We ran PBEsol on LuCoPO (P4/nmm) (-0.75% biaxial strain in the (001) plane) (remark: without LO-TO splitting) and found that its top zone-centre optical mode is 578 cm^-1.
When ordered NbSe0.75S0.25 (P-6m2) is calculated with PBEsol (remark: without LO-TO splitting), the top zone-centre optical mode is 377 cm^-1.
We ran HISS on Y3AgZn2 (P4/mmm) (remark: without LO-TO splitting) and found that its top zone-centre optical mode is 154 cm^-1.
When Pd2HgCu3 (P4/mmm) is calculated with PBEsol (remark: without LO-TO splitting), the top zone-centre optical mode is 215 cm^-1.
When TaVS5 (P-1) is calculated with r2SCAN (remark: without LO-TO splitting), the top zone-centre optical mode is 451 cm^-1.
When AgCu2I4 (P-42m) (-1.2% biaxial strain in the (001) plane) is calculated with GFN1-xTB (tight binding) (remark: without LO-TO splitting), the top zone-centre optical mode is 194 cm^-1.
We ran PET-OMat-S (machine-learned potential) on Mo3Co3Al2 (R32) (at 8 GPa) (remark: without LO-TO splitting) and found that its top zone-centre optical mode is 345 cm^-1.
We ran PBEsol on K2Ca2AsP (P-4m2) (remark: without LO-TO splitting) and found that its top zone-centre optical mode is 208 cm^-1.
When ordered Rb0.5K0.5SbS2 (C2) (-0.8% biaxial strain in the (001) plane) is calculated with r2SCAN (remark: without LO-TO splitting), the top zone-centre optical mode is 338 cm^-1.
We ran r2SCAN on YInGa2N4 (I-4) (-3.6% biaxial strain in the (001) plane, other dimensions held) (remark: without LO-TO splitting) and found that its top zone-centre optical mode is 712 cm^-1.
When cotunnite HfO2 is calculated with r2SCAN (remark: without LO-TO splitting), the top zone-centre optical mode is 706 cm^-1. When HfO2 (monoclinic, P21/c) is measured, the highest zone-centre phonon is 774 cm⁻¹ (highest Raman-active mode, Raman spectroscopy).
We ran PBEsol on Ta2Se3 (P2_1/m) (+2.4% biaxial strain in the (100) plane) (remark: without LO-TO splitting) and found that its top zone-centre optical mode is 274 cm^-1.